| Crystal | System | Theory | Remark | Result |
|---|---|---|---|---|
| amorphous InGaZnO₄ with 6.9 OH/nm² | reaction O-H* + Ru(tmm)(CO)3 → O-Ru(CO)3(tmm·H)* (Ru(tmm)(CO)3 = tricarbonyl(trimethylenemethane)ruthenium) at a full inhibitor layer of aniline (bound by aniline + OH* → C6H6N* + H2O; 4.3 per nm²), less one molecule per cell,, A = 1.16 nm², P = 10 Pa | transition-state theory on HSE06-D3(BJ)//r2SCAN+rVV10 | not checked against measurements; one patch of a glass that a learned potential made; other bonds change too; the slab has a lower form; with estimated vibrations | common logarithm of the rate coefficient for the reverse process (per second) at 250 °C 1.3 |
| a-WO₃ surface (4.1 OH nm⁻²) representing the native oxide of tungsten | reaction O-H* + Mo(NMe2)4 → O-Mo(NMe2)3* + HNMe2 (Mo(NMe2)4 = tetrakis(dimethylamido)molybdenum), A = 1.46 nm², P = 10 Pa | transition-state theory on HSE06-D3(BJ)//r2SCAN+rVV10 | r2SCAN+rVV10 missed its lab check on sticking probabilities; a lower path may exist; its electronic state is in doubt; one patch of a glass that a learned potential made | common logarithm of the rate coefficient for the reverse process (per second) at 250 °C 6.0; log10 of the reaction probability per impingement at T = 250 °C 0.0 |
| clean (111) facet of Cu | reaction C6H9* + H2O → BuCCH + OH* at a full inhibitor layer of 1-hexyne (bound by BuCCH → C6H9* + ½ H2; 6.1 per nm²), A = 1.48 nm², P = 10 Pa | transition-state theory on r2SCAN+rVV10 | this method missed its lab check on layers' densities and losses | common logarithm of the rate coefficient for the reverse process (per second) at 250 °C 8.3; log10 of the reaction probability per impingement at T = 250 °C -11.6 |
| hydroxylated wurtzite ZnO(0001), with 5.6 bridging OH per nm² | reaction [C4H9S]* + MoO2Cl2 → Cl* + [C4H9S]MoO2Cl at a full inhibitor layer of butanethiol (bound by BuSH + OH* → C4H9S* + H2O; 5.5 per nm²), less one molecule per cell,, 1.44 nm² cell, gas at 10 Pa | transition-state theory on optB88-vdW//r2SCAN+rVV10 | not checked against measurements; from a constrained structure, not a true saddle; in the adsorbed product the ligand only bridges to the surface; other bonds change too; the polar slab has an unscreened field; the top may be a constrained point on the way into the layer; with estimated vibrations | common logarithm of the rate coefficient for the reverse process (per second) at 400 °C 5.8 |